Computed values

revPBE run on NiCoAl (space group F-43m), (110) surface, 9.7 Å film finished: magnetic moment per atom = 0.45 μB/atom
DFT-PBE run on CoFeNiPt (space group P4mm), (110) facet, 7.3 Å film finished: magnetic moment per atom = 1.45 μB/atom
DFT-PBE run on CoRu (space group P4/mmm) (remark: doubtful) finished: magnetic moment per atom = 0.22 μB/atom
DFT-PBEsol run on CuRh (space group P-6m2) (remark: doubtful) finished: magnetic moment per atom = 0.20 μB/atom
AM05+U run on VTaO4 (space group Pmn21) finished: magnetic moment per atom = 0.33 μB/atom
DFT-r2SCAN run on Fe3Ge2HfMn3Si4 (space group P1) (remark: not the ground state) finished: magnetic moment per atom = 0.87 μB/atom
DFT-PBEsol run on titanium(III) oxyfluoride (space group R-3m), (0001) facet, 17.3 Å film finished: magnetic moment per atom = 0.33 μB/atom
DFT-PBEsol run on Co2GeMn (space group Fm-3m) finished: magnetic moment per atom = 1.25 μB/atom; vs experimental value: saturation moment per atom = 1.27 μB (magnetisation measurement)
DFT (LDA) run on MnSe3Ti (space group R3m), two-dimensional crystal, 2 layers (remark: not the ground state) finished: magnetic moment per atom = 0.93 μB/atom
DFT-PBEsol run on dicobalt boride (space group I4/mcm), (101) facet, 7.9 Å film finished: magnetic moment per atom = 0.73 μB/atom
DFT-PBEsol run on Heusler GeMnRh2, (110) facet, 4.3 Å film finished: magnetic moment per atom = 1.12 μB/atom
DFT-PBE run on fcc nickel, (111) facet, 12.2 Å film finished: magnetic moment per atom = 0.66 μB/atom
DFT-PBE run on rutile vanadium dioxide (space group P42/mnm), (100) facet, 11.3 Å film finished: magnetic moment per atom = 0.33 μB/atom
DFT-PBEsol run on MnFe2 (space group P-3m1), (0001) surface, 4.8 Å film finished: magnetic moment per atom = 1.52 μB/atom
DFT (LDA) run on cobalt (space group Fm-3m), (110) facet, 8.7 Å film finished: magnetic moment per atom = 1.65 μB/atom
DFT-PBE run on MoO8V2W (space group P1) (remark: doubtful) finished: magnetic moment per atom = 0.33 μB/atom
PBE+D3(BJ) run on VSnSe4 (space group C2/m), sheet, 2 layers finished: magnetic moment per atom = 0.13 μB/atom
DFT (LDA) run on CoCuFe2 (space group Pmmm), (110) facet, 8.3 Å film finished: magnetic moment per atom = 1.70 μB/atom
DFT-PBE run on Co3IrPd (space group P2/m) finished: magnetic moment per atom = 1.21 μB/atom
DFT-PBEsol run on RhCo (space group P-6m2), (11-20) surface, 3.9 Å film finished: magnetic moment per atom = 1.37 μB/atom
DFT-PBE run on Al2CoPt (space group P4/mmm), (110) facet, 4.2 Å film finished: magnetic moment per atom = 0.14 μB/atom
DFT (LDA) run on FeNiSTeTl (space group C2221) (remark: not the ground state) finished: magnetic moment per atom = 0.40 μB/atom
DFT-PBE run on NbO4V (space group Pmn21) finished: magnetic moment per atom = 0.33 μB/atom
DFT-PBEsol run on L12 Fe3Pd finished: magnetic moment per atom = 2.13 μB/atom
DFT-PBEsol run on CoPd (space group R-3m), (11-20) facet, 9.2 Å film finished: magnetic moment per atom = 1.10 μB/atom
DFT-PBE run on thortveitite-type manganese pyrovanadate, (110) facet, 15.3 Å film finished: magnetic moment per atom = 0.91 μB/atom
rev-vdW-DF2 run on Cl6FeRu (space group R3), two-dimensional crystal, 1 layer (remark: doubtful) finished: magnetic moment per atom = 0.50 μB/atom
DFT-PBEsol run on Co4NiY (space group Cmmm) finished: magnetic moment per atom = 1.01 μB/atom
DFT-HSE06 run on CdMnCl4 (space group P2/m), sheet, 2 layers finished: magnetic moment per atom = 0.83 μB/atom
RPBE run on gold, film with its surfaces parallel to the (111) planes, about 7 Å thick, with Ni for the outermost Au finished: magnetic moment per atom = 0.48 μB/atom
DFT-PBEsol run on GeSiW, film with its surfaces parallel to the (100) planes, about 8 Å thick, with V for the outermost Ge finished: magnetic moment per atom = 0.14 μB/atom
DFT-PBEsol run on CoIr2 (space group C2/c), (001) facet, 6.5 Å film (remark: doubtful) finished: magnetic moment per atom = 0.55 μB/atom